First-principles data

When Rb6AsBi (P-6m2) is calculated with DFT-r2SCAN, the mean atomic volume is 47.6 Å³ per atom.

When a neutral tellurium vacancy defect (site 9 of 10) in MgCdZn8Te10 (P1) (40-atom cell, from the pure elements) is calculated with DFT-r2SCAN, the formation energy is 3.30 eV.

We ran MS-PBEl on Pt3SSe3Te2 (Cm) and found that its average DOS within approximately ±0.4 eV of the Fermi level is 0.230 states/eV per atom.

We ran DFT-HSE06 on a (110) slab of TiNb4Mo5 (P4/mmm) (9.0 Å film) and found that its average DOS within approximately ±0.2 eV of the Fermi level is 0.770 states/eV per atom.

When Pb5GeSe6 (P-62m) is calculated with PET-OMat-S (machine-learned potential), the mean atomic volume is 29.0 Å³ per atom.

We ran optPBE-vdW on Pd substituting for Ag (site 4 of 9) in Au3Ag9Sn4 (P3m1) (2.78% Pd) (remark: doubtful) and found that its average DOS within approximately ±0.4 eV of the Fermi level is 0.353 states/eV per atom.

We ran DFT-r2SCAN on a (100) slab of HfNb2Si2 (P4/mbm) (13.6 Å film) and found that its average DOS within approximately ±0.2 eV of the Fermi level is 0.571 states/eV per atom.

We ran DFT-PBEsol on a cadmium-for-indium substitution in Y3Co3In (Cmcm) (1 in 6) and found that its substitution energy E_sub is 0.49 eV.

We ran DFT-PBEsol on a slab cut parallel to the (001) plane of TiRh (about 8 Å thick, with Ir for the outermost Rh) and found that its nearest-neighbor distance averaged over all atoms is 2.542 Å, its geometric thickness (center to center of the outermost atoms) is 6.631 Å and its first-neighbor distance from a substitutional site to the film's host atoms is 2.493 Å.

When Sc substituting for Hf in HfPd6Al (P4/mmm) (1 in 4) is calculated with DFT-PBEsol, the substitution energy E_sub is 0.24 eV.

We ran PBEsol+SOC on an iron-for-germanium substitution (site 1 of 2) in YGe2NbO8 (I-4m2) (1 in 6) and found that its largest local spin magnetic moment μ_spin is 2.953 μ_B and its maximum absolute local orbital moment is 0.011 μ_B.

When a (010) slab of Mo2SiGe3 (Cm) (9.8 Å film) is calculated with HSE12 (remark: doubtful: it includes the strain energy of another functional's geometry), the surface energy σ is 2.58 J/m2.

We ran DFT-HSE06 on a slab cut parallel to the (11-20) plane of ScTlGeCl6 (about 10 Å thick (on the ordered crystal's own axes), with Br for the outermost Cl) and found that its E_vac − E_CBM is 3.06 eV.

When the (100) surface of O'3-NaNiO2 (C2/m) (5.0 Å film) is calculated with DFT (LDA) (remark: doubtful: it includes the strain energy of another functional's geometry), the surface energy σ is 1.12 J/m2.

When a (010) slab of ScBi3O6 (P21/c) (12.3 Å film) is calculated with r2SCAN+rVV10, the surface energy σ is 0.71 J/m2.

We ran DFT (LDA) on ZrSnPtSe4S2 (Cm) (remark: doubtful: it includes the strain energy of another functional's geometry) and found that its formation energy is -0.73 eV per atom.

When the (010) surface of Y2Hf2N3 (C2/m) (5.0 Å film) is calculated with DFT-PBEsol, the average DOS within approximately ±0.2 eV of the Fermi level is 0.628 states/eV per atom.

We ran DFT-r2SCAN on a (100) slab of ferruccite (NaBF4) (Cmcm) (10.2 Å film) and found that its calculated band gap Eg is 8.96 eV.

When Ti3Mo2 (R-3m) is calculated with DFT-HSE06 (remark: doubtful: it includes the strain energy of another functional's geometry), the formation energy is -0.09 eV per atom.

When a neutral titanium vacancy defect (site 1 of 3) in Ti5Ta2Pd (Fmm2) (32-atom cell, from the pure elements) is calculated with DFT-r2SCAN, the formation energy is 1.59 eV.

We ran DFT-r2SCAN on a sulfur-for-phosphorus substitution (site 1 of 3) in Al2B6N5P3 (P3m1) (8.33% S) (remark: doubtful: the moment doesn't fit the electron count, so bands are partly filled on this k-mesh) and found that its total magnetic moment per cell is 0.615 μ_B and its largest local spin magnetic moment μ_spin is 0.008 μ_B.

We ran DFT-PBEsol on In3GaB4As6Sb2 (P1) and found that its spectral reflectance at 589 nm is 42.73 %, its refractive index n (λ = 589 nm) is 4.372, its extinction coefficient at 589 nm is 1.296, its refractive index n (λ = 193 nm) is 1.141 and its extinction coefficient at 193 nm is 2.559.

When a phosphorus-for-selenium substitution (site 5 of 6) in MgCdSe2 (P3m1) (1 in 24) is calculated with DFT-HSE06, the calculated width of the largest electronic gap close to EF is 1.049 eV, the calculated electronic gap between occupied and empty levels is 0.787 eV, the total magnetic moment per cell is 1 μ_B and the largest local spin magnetic moment μ_spin is 0.464 μ_B.

When a (001) slab of Ca3Zn2Si4 (C2/m) (16.2 Å film) is calculated with DFT-HSE06 (remark: doubtful: it includes the strain energy of another functional's geometry), the surface energy σ is 1.11 J/m2.